Computed values

Task: estimate the rev-vdW-DF2 result for a 2D sheet of ordered Sn$_{0.5}$Ge$_{0.5}$Se (remark: doubtful).
Answer: IP 5.1 eV

Task: estimate the DFT (r2SCAN) result for a sheet of Sn2S3Se.
Answer: IP 6.5 eV

Task: estimate the DFT-PBE result for a 2D sheet of PtS$_{2}$.
Answer: IP 6.3 eV

Q: What does revPBE give for a 2D sheet of MoS$_{2}$ (both in-plane lattice constants changed by +0.8%)?
A: The IP is 5.8 eV.

Q: What does PBE0@PBE give for a 2D sheet of GaS?
A: The IP is 7.1 eV.

Task: estimate the DFT (LDA) result for a 2D sheet of ordered BaSn$_{0.5}$Ge$_{0.5}$S$_{2}$ (remark: doubtful).
Answer: IP 3.1 eV

Q: What does optB88-vdW give for a 2D sheet of PbS?
A: The IP is 4.7 eV.

Task: estimate the hybrid DFT (HSE06) result for a 2D sheet of SnSSe (remark: doubtful).
Answer: IP 6.8 eV

Task: estimate the DFT-PBE result for a 2D sheet of ZrSnS$_{4}$.
Answer: IP 6.5 eV

Task: estimate the DFT-PBEsol result for a sheet of MoSe2.
Answer: IP 5.4 eV

Q: What does MS2 give for a 2D sheet of SnO?
A: The IP is 5.8 eV.

Q: What does DFT (r2SCAN) give for a sheet of ZrS2?
A: The IP is 6.8 eV.